First-principles data

crystal  system  theory  result
gaseous SnFI  name: fluoroiodotin  ωB97M-V//ωB97X-D3(BJ)  ground-state 2S + 1 value 1
gaseous Nb(CH3)3Cl  -  ωB97M-V//ωB97X-D3(BJ)  2S + 1 of the lowest-energy spin state 2
gaseous W(C6H6)2⁺  cation of: bis(benzene)tungsten  ωB97M-V//ωB97X-D3(BJ)  ground-state 2S + 1 value 2
gaseous AsO  name: arsenic monoxide  ωB97M-V//ωB97X-D3(BJ)  ground-state 2S + 1 value 2